First-principles data

pristine Mo(110), reaction MoO2Cl2 → MoO2Cl* + Cl* at a full inhibitor layer of N,N-dimethylaniline (bound by PhNMe2 → C8H10N* + ½ H2; 2.0 per nm²), 1.54 nm² cell / r2SCAN+rVV10 (remark: not checked against measurements) / energy change of reaction from isolated reactants to adsorbed products: -2.16 eV
Mo native oxide, modeled as a-MoO<sub>3</sub> with 4.1 OH/nm², reaction O-H* + MoOF4 → O-MoF4(OH)*, 1.46 nm² cell / r2SCAN+rVV10 (remark: not checked against measurements; one patch of a glass that a learned potential made) / energy change of reaction from isolated reactants to adsorbed products: -0.25 eV
a-SiOCN containing 11 at.% H (Si<sub>40</sub>O<sub>40</sub>N<sub>18</sub>C<sub>10</sub>H<sub>14</sub> cell), reaction Si-O + H2 → Si-H + H-O of one molecule with one Si-O bond, at one 1.62 Å bond picked as typical, with the attacked Si bonded to 3 O and 1 N, and the leaving O to 2 Si at an angle of 120° to the bond / rev-vdW-DF2 on r2SCAN+rVV10 geometries (remark: the same calculation in r2SCAN+rVV10 missed its lab check on reaction energies; the glass is a bond-switching model; the attacked bond doesn't fully break) / net reaction energy E<sub>rxn</sub> (reference: molecule in vacuum and empty glass matrix, negative values favorable): 1.69 eV
CH<sub>3</sub>NH(a) → CH<sub>3</sub>N(a) + H(a) on IrAl(110)-Al/Ir / r2SCAN+rVV10//rev-vdW-DF2 (remark: not checked against measurements) / Δ<sub>r</sub>E for separately adsorbed species: -0.37 eV
hydrogenated amorphous silicon carbonitride (SiCN:H) with 39% H (modelled as Si36N22C28H54), reaction Si-N + HF → Si-F + H-N of one molecule with one Si-N bond, lowest found in a search over such bonds / PBE0-D3(BJ) on r2SCAN+rVV10 geometries (remark: the same calculation in r2SCAN+rVV10 missed its lab check on reaction energies; the glass is a bond-switching model) / net reaction energy E<sub>rxn</sub> (reference: molecule in vacuum and empty glass matrix, negative values favorable): -2.08 eV
surface reaction N(CH<sub>3</sub>)<sub>2</sub>(ads) + NH<sub>3</sub>(ads) → HN(CH<sub>3</sub>)<sub>2</sub>(ads) + NH<sub>2</sub>(ads) on N/Ti-terminated TiN(100) / optB88-vdW//rev-vdW-DF2 (remark: not checked against measurements) / Δ<sub>r</sub>E for separately adsorbed species: 0.11 eV
otherwise clean Si(001)-2×1, reaction CH2CH(CH3)2* → H* + CH2C(CH3)2(g) (β-hydride elimination; the group's β H atom goes to a surface Si atom that is two bonds from its site) at the two atoms of one dimer (Si-CH2CH(CH3)2 and Si-H), 2.36 nm² cell / RPBE//r2SCAN+rVV10 (remark: not checked against measurements; a state with two lone dangling bonds may have a lower, spin-polarized form) / reaction energy including product desorption: 1.03 eV / reaction energy to the adsorbed products, before desorption: 0.90 eV / desorption energy of the volatile product: 0.13 eV
*CH<sub>3</sub>CHCHC → *CH<sub>2</sub>CHCHC + *H over Ir(211) / r2SCAN+rVV10//rev-vdW-DF2 (remark: not checked against measurements) / Δ<sub>r</sub>E for separately adsorbed species: -0.79 eV
*C<sub>2</sub>H<sub>4</sub> → *CH<sub>2</sub>CH + *H over Rh(211) / rev-vdW-DF2 (remark: not checked against measurements) / Δ<sub>r</sub>E for separately adsorbed species: 0.00 eV
Ru(0001) surface reaction between an adsorbed hfac ligand and HCOOH* that produces H(hfac)* and HCOO*, Hhfac: hexafluoroacetylacetone (enol), hfac: hexafluoroacetylacetonate / optB88-vdW//rev-vdW-DF2 (remark: not checked against measurements) / Δ<sub>r</sub>E for separately adsorbed species: -0.63 eV
amorphous Si<sub>3</sub>N<sub>4</sub> surface with 4.3 NH<sub>2</sub> nm⁻² and 4.3 NH nm⁻², reaction [C2H3O2]* + MoF6 → F* + [C2H3O2]MoF5 at a full inhibitor layer of acetic acid (bound by AcOH + NH2* → C2H3O2* + NH3; 4.3 per nm²), 1.16 nm² cell / HSE06-D3(BJ)//r2SCAN+rVV10 (remark: not checked against measurements; its edge-sharing tetrahedra may be unusually reactive; one patch of a glass that a learned potential made; the slab has a lower form) / energy change of reaction from isolated reactants to adsorbed products: -0.64 eV / reaction energy from the separated reactants to the separated products: -0.08 eV
the reaction SiHI* → SiI* + H* on Si-terminated ZrSi2(021) (axes c < a < b) / RPBE//rev-vdW-DF2 (remark: not checked against measurements) / Δ<sub>r</sub>E for separately adsorbed species: -0.66 eV
GaN(0001) with H background coverage around the reaction site, reaction NH2* + H* → NH3(g) (recombinative desorption) at two neighbouring top atoms (Sc-NH2 and Ga-H), H on three top atoms in four, 1.05 nm² cell / HSE06-D3(BJ)//r2SCAN+rVV10 (remark: not checked against measurements; the surface rearranged as it relaxed) / reaction energy including product desorption: 3.20 eV / reaction energy to the adsorbed products, before desorption: 1.61 eV / desorption energy of the volatile product: 1.60 eV
the reaction Al(C2H5)3I* + ScI2* → Al(C2H5)2I* + Sc(C2H5)I2* on Al/Sc-terminated Al3Sc(111) / r2SCAN+rVV10//rev-vdW-DF2 (remark: this method puts whole depositions too far uphill; an adsorbate has partly split) / Δ<sub>r</sub>E for separately adsorbed species: -0.96 eV
Si<sub>2</sub>Cl<sub>6</sub>* ⟶ SiCl<sub>2</sub>SiCl<sub>3</sub>* + Cl* at the Ni-terminated (100) facet of δ-phase Ni<sub>2</sub>Si (lattice constants b < a < c) / rev-vdW-DF2 (remark: not checked against measurements; a pose with a barely broken bond is lower) / Δ<sub>r</sub>E for separately adsorbed species: -1.62 eV
the reaction TiBr3* → TiBr2* + Br* on Si/Ti-terminated C54-TiSi2(131) (axes a < b < c) / optB88-vdW//rev-vdW-DF2 (remark: this method puts whole depositions too far uphill) / Δ<sub>r</sub>E for separately adsorbed species: -0.21 eV